Computed values

According to AM05, TiAl (space group Pnma) (remark: doubtful: it includes the strain energy of another functional's geometry) has a formation energy per atom of -0.39 eV atom⁻¹. In the lab, TiAl (P4/mmm) shows a formation enthalpy of -17.4 kcal/mol (298 K). At the AM05 level, Ba3SrCa4Sb4 (space group Amm2) (remark: doubtful: it includes the strain energy of another functional's geometry) shows a formation energy per atom of -0.93 eV atom⁻¹.